Calculations on a Mg-vacancy complex (Mg$_{C}$–V$_{C}$) in cubic diamond (C) (charge -1, spin 3/2, about C2h symmetry, nucleus: C with 3 C at 1.50 to 1.51 Å and 1 Mg at 2.06 Å, 2.77 Å from the atom with the most spin, mean of 2 alike) with HSE (remark: the ground state is unsure) yield an isotropic HFCC for ¹³C of 29.3 MHz, a ¹³C anisotropic hyperfine parameter b (A∥ = a + 2b) of 9.26 MHz, an atomic spin population (Voronoi partitioning) of 0.240 electrons, a spin-up minus spin-down s occupation in the atom's PAW sphere of 0.017 electrons and a p-projected spin magnetization within the atom's PAW sphere of 0.149 electrons.
With PBEsol on HSE06 geometries, we obtain for the B–Mg complex (B$_{Si}$–Mg$_{Si}$) in 4H-SiC in P6$_3$mc, #186 (4H polytype, charge 0, spin 3/2, on the quasi-cubic site of Si and the quasi-cubic site of Si, about C1 symmetry, nucleus: C with 3 Si at 1.85 to 1.87 Å and 1 Mg at 2.15 Å, 3.63 Å from the atom with the most spin) (remark: the ground state is unsure) an isotropic HFCC for ¹³C of 6.50 MHz, a ¹³C anisotropic hyperfine parameter b (A∥ = a + 2b) of 8.31 MHz and an atomic spin population (Voronoi partitioning) of 0.283 electrons.